Simulation summary

an orthorhombic Er₃Cu₄Ge₄(011) slab (Immm, no. 71) was studied in r2SCAN (remark: on (011), nearest to Ge), where its r2SCAN energy of H₂ fragments coadsorbed on neighboring sites equals -0.31 eV.

Within r2SCAN, the (010) surface of TiGeSi (Cmcm) (remark: on (010), nearest to Ge) is found to have a r2SCAN energy of H₂ fragments coadsorbed on neighboring sites of 0.70 eV.

a tetragonal ThNiSi₃(100) slab (I4mm, no. 107) was studied in r2SCAN (remark: on (100), nearest to Ni and Si), where its r2SCAN energy of H₂ fragments coadsorbed on neighboring sites equals -0.11 eV.

A (130) slab of orthorhombic silver copper sulfide (AgCuS) (Cmcm, no. 63) was studied in r2SCAN (remark: on (130), nearest to Cu and S), where its r2SCAN energy of H₂ fragments coadsorbed on neighboring sites equals 0.70 eV.

an ε-dititanium nitride(110) slab (P4₂/mnm, no. 136) was studied in r2SCAN (remark: on (110), nearest to Ti), where its r2SCAN energy of H₂ fragments coadsorbed on neighboring sites equals -2.33 eV.

Within r2SCAN, a cubic Rh₃InC(100) slab (Pm-3m, no. 221) (remark: on the RhIn side of (100), nearest to Rh) is found to have a r2SCAN energy of H₂ fragments coadsorbed on neighboring sites of -0.49 eV.